Calculated properties

1. SmInS3 (#26): Boltzmann equation in the hybrid HSE06 proportion of lattice thermal conductivity due to interband phonon tunnelling at room temperature (Boltzmann transport, HSE06) 4.91 %, ratio of maximum to minimum directional lattice thermal conductivity at room temperature from the Boltzmann transport equation with HSE06 2.38, HSE06 Boltzmann-transport lattice thermal conductivity κ_l along the poorest-conducting direction at room temperature 1.65 W/m-K, mean relative phonon linewidth at room temperature (BTE, HSE06) 2.49 %, orientation-averaged phonon thermal conductivity at room temperature calculated with the HSE06 hybrid functional 2.8 W/m-K
2. zinc blende GeSi (#216): Boltzmann equation in the hybrid HSE06 proportion of lattice thermal conductivity due to interband phonon tunnelling at room temperature (Boltzmann transport, HSE06) 0.23 %, ratio of maximum to minimum directional lattice thermal conductivity at room temperature from the Boltzmann transport equation with HSE06 1.00, HSE06 Boltzmann-transport lattice thermal conductivity κ_l along the poorest-conducting direction at room temperature 136.17 W/m-K, average frequency-normalised phonon broadening at room temperature at the HSE06 level 0.1 %, orientation-averaged phonon thermal conductivity at room temperature calculated with the HSE06 hybrid functional 136.17 W/m-K